When P42/nmc tetragonal ZrO2:(La,Cl), La on 6.25% of cation sites, Cl on 3.12% of anion sites (zero pressure, one Zr30La2O62Cl2 SQS) is calculated with DFT (PBEsol) (remark: not checked against measurements; the tetragonal cell is distorted, and is tetragonal only on average), the shortest edge of the pseudocubic cell is 5.146 Å, the middle edge of the pseudocubic cell is 5.190 Å and the longest edge of the pseudocubic cell is 5.247 Å.